* SnPdF6 in R-3m: DFT (PBEsol) hole conductivity effective mass (directional harmonic mean) 1.787 m₀
* Zr3HfS8 in Pm: DFT-LDA hole conductivity effective mass (directional harmonic mean) 0.760 m₀
* HfZnNa2SeS3 in Cm: DFT-LDA hole conductivity effective mass (directional harmonic mean) 1.324 m₀
* CdScCsBr6 in P312: r2SCAN meta-GGA (remark: doubtful) hole conductivity effective mass (directional harmonic mean) 3.794 m₀
* AgCaCl3 in P-31m: r2SCAN meta-GGA (remark: doubtful) hole conductivity effective mass (directional harmonic mean) 1.405 m₀
* InRb2CsBr4 in P2/m: r2SCAN meta-GGA (remark: doubtful) hole conductivity effective mass (directional harmonic mean) 2.393 m₀
* KCsH2Br4 in I422: DFT-LDA hole conductivity effective mass (directional harmonic mean) 0.885 m₀, isotropic shear modulus μ (Hill approximation) 5.46 GPa, Young's modulus (Voigt–Reuss–Hill average) 14.80 GPa, elastic constant C11 24.59 GPa, elastic constant C12 20.09 GPa
* Ba2MgS2Br2 in I4/mmm: BLYP+D3(BJ) hole conductivity effective mass (directional harmonic mean) 0.804 m₀, isotropic shear modulus μ (Hill approximation) 18.60 GPa, Young's modulus (Voigt–Reuss–Hill average) 48.47 GPa, elastic constant C11 80.13 GPa, elastic constant C12 27.44 GPa
* CaBaF4 in I41/amd: DFT-LDA (remark: doubtful) hole conductivity effective mass (directional harmonic mean) 2.815 m₀
* PdCs2ClBr3 in Amm2: DFT (PBEsol) hole conductivity effective mass (directional harmonic mean) 3.320 m₀, isotropic shear modulus μ (Hill approximation) 5.97 GPa, Young's modulus (Voigt–Reuss–Hill average) 14.95 GPa, Poisson's ratio (Hill) 0.252, v_L (polycrystal) 2.150 km s⁻¹
* Cs2HOCl in P21/m: DFT-LDA (remark: doubtful) hole conductivity effective mass (directional harmonic mean) 3.641 m₀
* Al6NP5 in Pmm2: DFT-LDA hole conductivity effective mass (directional harmonic mean) 0.415 m₀
* AgCd2GaSe4 in I-42m: r2SCAN+D3(BJ)-ATM hole conductivity effective mass (directional harmonic mean) 0.277 m₀
* BaB2PbO6 in R-3: r2SCAN meta-GGA hole conductivity effective mass (directional harmonic mean) 2.774 m₀
* SnGeS4 in Pc: r2SCAN meta-GGA hole conductivity effective mass (directional harmonic mean) 0.829 m₀, maximum phonon frequency at Γ (simulation cell) 411.8 cm⁻¹, excess enthalpy over a mechanical mixture of Pna21 SnS2 and Pna21 GeS2 -4.658 meV atom⁻¹
* In2ZnSSe3 in P1: DFT (PBEsol) hole conductivity effective mass (directional harmonic mean) 0.271 m₀, isotropic shear modulus μ (Hill approximation) 18.99 GPa, Young's modulus (Voigt–Reuss–Hill average) 48.17 GPa, Poisson's ratio (Hill) 0.268, v_L (polycrystal) 3.393 km s⁻¹, transverse acoustic velocity v_T in polycrystalline form 1.911 km s⁻¹
* Zn2MgSe3 in Cm: DFT (PBEsol) hole conductivity effective mass (directional harmonic mean) 0.313 m₀, isotropic shear modulus μ (Hill approximation) 21.84 GPa, Young's modulus (Voigt–Reuss–Hill average) 58.22 GPa, maximum phonon frequency at Γ (simulation cell) 306.1 cm⁻¹, excess enthalpy over a mechanical mixture of R3m MgSe and R3m ZnSe 14.25 meV atom⁻¹, Poisson's ratio (Hill) 0.333
* Sr2H4SeS3 in Cm: r2SCAN+D3(BJ) hole conductivity effective mass (directional harmonic mean) 0.913 m₀, maximum phonon frequency at Γ (simulation cell) 2684 cm⁻¹, excess enthalpy over a mechanical mixture of P-3m1 SrH2S2 and P-3m1 SrH2Se2 1.274 meV atom⁻¹
* KAlTe2 in I-42d: r2SCAN meta-GGA hole conductivity effective mass (directional harmonic mean) 0.563 m₀
* SnCaTeO6 in P312: optPBE-vdW hole conductivity effective mass (directional harmonic mean) 3.558 m₀, isotropic shear modulus μ (Hill approximation) 50.16 GPa, Young's modulus (Voigt–Reuss–Hill average) 128.4 GPa, elastic constant C11 223.6 GPa, elastic constant C12 103.2 GPa
* AgLiS in Cmme: rSCAN hole conductivity effective mass (directional harmonic mean) 0.504 m₀
* La2CCl2 in P-3m1: DFT-LDA hole conductivity effective mass (directional harmonic mean) 1.903 m₀
* CdMgSi2S6 in R3: r2SCAN meta-GGA hole conductivity effective mass (directional harmonic mean) 0.698 m₀, maximum phonon frequency at Γ (simulation cell) 454.4 cm⁻¹, excess enthalpy over a mechanical mixture of R-3 MgSiS3 and R-3 CdSiS3 3.889 meV atom⁻¹
* Zn2Cd2MgSe5 in I-4m2: optB88-vdW hole conductivity effective mass (directional harmonic mean) 0.249 m₀
* Hg2Cd4SeTe5 in P3m1: r2SCAN meta-GGA hole conductivity effective mass (directional harmonic mean) 0.104 m₀
* SnSr3Se4 in Cmmm: optB88-vdW hole conductivity effective mass (directional harmonic mean) 0.625 m₀
* Pt2ZrS2Se4 in C2/m: r2SCAN+rVV10 hole conductivity effective mass (directional harmonic mean) 1.177 m₀
* Cs2KRbS2 in P-4m2: r2SCAN meta-GGA (remark: doubtful) hole conductivity effective mass (directional harmonic mean) 2.399 m₀
* indium arsenate in Cmcm: r2SCAN meta-GGA hole conductivity effective mass (directional harmonic mean) 1.690 m₀
* GaKGe in P63/mmc: DFT (PBEsol) (remark: doubtful: the gap is so narrow that the bands may be inverted) hole conductivity effective mass (directional harmonic mean) 0.040 m₀
* BeHg2Te3 in P3m1: AK13 hole conductivity effective mass (directional harmonic mean) 0.180 m₀
* AuLaBaS3 in Cmcm: DFT (PBEsol) hole conductivity effective mass (directional harmonic mean) 0.540 m₀, isotropic shear modulus μ (Hill approximation) 19.44 GPa, Young's modulus (Voigt–Reuss–Hill average) 51.95 GPa, Poisson's ratio (Hill) 0.336, v_L (polycrystal) 3.526 km s⁻¹